| crystal | case | functional | remark | RA [fΩ m²] | mean electron reflectance [%] | ballistic Landauer conductance per unit area [×10¹⁵ S/m²] |
|---|---|---|---|---|---|---|
| bcc W(001)/O (3.3 atoms/nm²)/bcc W(001) interface | listed from the bottom up, close-packed rows parallel | r2SCAN + Landauer transport | this method missed its lab check on sharp joins of pure metals; an idealized interface; it has moments that may be an artifact | 0.553 | 32.9 | 0.5946 |
| Σ19 (32-50)[0001] symmetric tilt grain boundary in hcp Zr | - | r2SCAN + Landauer transport | this method missed its lab check; a lower structure may exist; may depend on the cell's size; the boundary changed form in its last relaxation | 2.71 | 56.9 | 0.2099 |